Simulation summary

Ru(cyclo[CCHCHCHCHCH])(chd) adsorbed on Ru(0001) precovered with 1.3 C6H6 per nm², 1.59 nm² cell, chd: 1,3-cyclohexadiene | rev-vdW-DF2 | nearest-neighbor distance from adsorbate Ru to surface Ru 2.50 Å | nearest-neighbour C_ads–Ru_surf distance 2.14 Å | longest Ru–C bond in the adsorbed species 2.29 Å | d_max(C-C) within the adsorbate 1.54 Å